Calculated properties

CaTlO6I in P312, on the lattice of BaTlO6I / r²SCAN / mean distance to the nearest neighbour 2.039 Å / mean distance from the Ca site to its 6 nearest neighbours 2.655 Å
trigonal Ru3Sb2 (ruthenium antimonide) in No. 164 / LDA (remark: doubtful: it includes the strain energy of another functional's geometry) / formation energy 0.35 eV/atom
tetragonal AgBS2 in No. 122, -1% equibiaxial strain in (001) / r²SCAN / volume 16.0 Å³/atom
tetragonal BeNaAgSiSe4 in No. 82, under uniaxial strain of -1.6% in the [110] direction / RS-DDH / calculated band gap 2.80 eV
monoclinic Al2InGa2As5 (aluminum indium gallium arsenide) in No. 8, -1.2% equibiaxial strain in (010) / DD-PBE0 / calculated band gap 1.35 eV
trigonal BaSrAlGa3O8 in No. 143 / DSH / calculated band gap 6.85 eV
tetragonal intermetallic SrTaIr2Al in No. 119, cell parameters taken from SrHfIr2Al / PBEsol+SOC / calculated band gap 0.00 eV
tetragonal intermetallic Hf4RhZn in No. 123 / PBEsol+SOC / density of states within about 0.4 eV of the Fermi level 0.673 states/eV per atom
1T-NbSe2, at p = 2 GPa / GFN1-xTB (tight binding) (remark: without LO-TO splitting) / highest zone-center phonon frequency 286 cm-1
AgBSe2 in C2/c / PBEsol0 / volume 21.3 Å³/atom
trigonal HgMg3Se3Te in No. 156 / PBEsol / volume 28.3 Å³/atom
AlB2-type TiB2 / AM05 / lowest optical phonon at the zone centre (negative if imaginary) 532.2 cm⁻¹
orthorhombic MoC (molybdenum carbide) in No. 63 / HSE06 / density of states within about 0.2 eV of the Fermi level 0.382 states/eV per atom / mean Fermi velocity 7.337 10⁵ m/s
orthorhombic intermetallic TaFe3Ni2 in No. 42 / LDA / density of states within about 0.2 eV of the Fermi level 0.951 states/eV per atom / spin polarisation near the Fermi level -50.32 % / largest spin moment on one atom 2.414 μB
tetragonal intermetallic VCrNi8 in No. 83, -2.4% equibiaxial strain in (001) / HSE06 / density of states within about 0.2 eV of the Fermi level 0.630 states/eV per atom / energy relative to the unstrained cell 8.912 meV/atom / mean in-plane stress, positive in tension -5.851 GPa
K2NiF4-type Ca2SiO4, -1% equibiaxial strain in (100) / r²SCAN / lowest optical phonon at the zone centre (negative if imaginary) 206.0 cm⁻¹ / mean electronic relative permittivity 3.500 / long-wavelength refractive index (mean over directions) 1.871; vs measured: unstrained Ca2SiO4 (β (larnite), P21/c): refractive index = 1.715 (at 589 nm)